First-principles data

DFT-PBEsol gives K2FCl (P4/mmm) (remark: doubtful) a hole eff. mass (directional harmonic avg.) of 3.594 m0.
DFT-r2SCAN predicts that Sn3S2Te (P-3m1) (on the lattice of Pb3S2Te) (remark: without LO-TO splitting) has a highest-frequency Γ mode without LO–TO splitting of 199 1/cm.